When the reaction PCl3 → PCl2* + Cl* on H-passivated Si(100)-2×1 with each dimer atom bonded to one H (supercell area of 1.18 nm²) is calculated with ωB97M-V//r2SCAN+rVV10 (remark: r2SCAN+rVV10 missed its lab check on barriers), the reaction barrier from the adsorbed state is 1.76 eV and the transition-state energy relative to the separated reactants is 1.37 eV.
When a C atom (bonded to 2 H and 2 C) of intact adsorbed (2,4-dimethylpentadienyl)(ethylcyclopentadienyl)ruthenium on bare RuAl(110) (coverage 1.00 per nm²) is calculated with PBEsol ΔSCF on r2SCAN+rVV10 geometries (remark: not checked against measurements; partly dissociated, with a bond stretched by over 18%), the core-level C 1s binding-energy shift (relative to C bonded to 2 H and 2 C in gaseous Ru(EtCp)(dmpd), after adding the adsorbate-free surface's work function) is -0.87 eV.
When the gas-phase reaction InCl3(NH3) → InCl3 + NH3 is calculated with ωB97M(2)//PBE0-D3(BJ) (remark: this method missed its lab check), the ΔH_diss(298 K) of the bond is 122.1 kJ mol⁻¹.
We ran RPBE//rev-vdW-DF2 on the reaction Rh(C2H4)2(Cp)* → Rh(C2H4)(Cp)* + C2H4* on Rh(111) precovered with 3.8 NH per nm² (A = 1.57 nm²) (remark: any barrier to entering the layer is left out; only an estimate, as no saddle converged) and found that its E_TS − E(gas-phase reactant) is 1.78 eV.